Simulation summary

Q: What does r²SCAN give for SrPtGe3 [No. 107]?
A: The phonon-limited resistivity at 300 K is 21.6 μΩ cm.

Q: What does HISS give for Hf4PtPd [No. 123]?
A: The density of states within about 0.2 eV of the Fermi level is 0.449 states/eV per atom.

Task: estimate the r²SCAN result for MgBe2ZnSe4 [P-42m].
Answer: mean electronic relative permittivity 5.441, long-wavelength refractive index (mean over directions) 2.333 and birefringence (extraordinary less ordinary index) 0.024

Task: estimate the PBEsol result for Pt4AlGa3Ge4 [No. 215] (+1% uniaxial deformation along [001]).
Answer: volume 17.5 Å³ per atom

Task: estimate the r2SCAN+SOC result for antiperovskite SnY3C.
Answer: density of states within about 0.2 eV of the Fermi level 0.439 states/eV per atom

Task: estimate the r2SCAN+D3(BJ)-ATM result for LiAgSc2S4 [I-4].
Answer: hole mass (harmonic mean over directions) 1.937 m_e

Task: estimate the PBEsol result for TiAl3 [Pmmm] (on the lattice of NiAl3).
Answer: density of states within about 0.2 eV of the Fermi level 0.503 states/eV per atom, mean Fermi velocity 3.452 10⁵ m/s, Drude plasma energy (mean over directions) 4.019 eV and resistivity times mean free path, ρλ (mean over directions) 15.00 10⁻¹⁶ Ω m²

Q: What does r²SCAN give for IrCo4 [I4/m]?
A: The volume is 11.8 Å³ per atom.

Task: estimate the SevenNet-0 (machine-learned potential) result for Ga2NP [No. 160] (biaxially strained by -3% in the (0001) plane) (remark: without LO-TO splitting).
Answer: highest zone-center phonon 488 cm⁻¹

Task: estimate the SCAN result for GaB2N2P [No. 119] (biaxially strained by -1.5% in the (110) plane).
Answer: calculated smallest direct gap 1.120 eV

Q: What does PET-OMat-S (machine-learned potential) give for HfZrCuZn [No. 99]?
A: The elastic constant C44 is 55.11 GPa, the Poisson's ratio (Hill average) is 0.375, the longitudinal speed of sound in a polycrystal is 4.039 km/s, the transverse speed of sound in a polycrystal is 1.806 km/s and the elastic Debye temperature is 232.4 K.

Task: estimate the SevenNet-0 (machine-learned potential) result for V3Rh2Pt [No. 123].
Answer: lowest optical phonon at the zone centre (negative if imaginary) 63.61 cm⁻¹

Task: estimate the r²SCAN result for Rb2PdHg2Cl8 [No. 12] (+2.25% shear, axes [010] and [001]).
Answer: energy relative to the unstrained cell 0.179 meV/atom and shear stress 0.091 GPa

Task: estimate the LDA result for Sc2AsPS8 [P1].
Answer: formation energy -1.01 eV per atom

Q: What does DD-r2SCANH give for AuPS2 [No. 6] (biaxially strained by +1% in the (100) plane)?
A: The calculated band gap is 1.72 eV.

Task: estimate the r²SCAN result for ZrSnO4 [I41/a] (remark: doubtful: the cell and its end members may not have kept one structure).
Answer: energy of mixing from ZrO2 and SnO2 in the P42/nmc structure -20.60 meV/atom